Calculated properties

Calculations on ordered Hf0.5Zr0.5Si (Amm2) with WC yield a calculated electronic band gap of 0.00 eV.

With GW (G0W0 from r2SCAN), we obtain for Ca4N2ClI (P-6m2) a calculated electronic band gap of 3.81 eV.

With DFT (r2SCAN), we obtain for Al2Ag2La (I4/mmm) a calculated electronic band gap of 0.00 eV.

Calculations on InK5O2S (P4/mmm) with WC yield a calculated electronic band gap of 0.00 eV.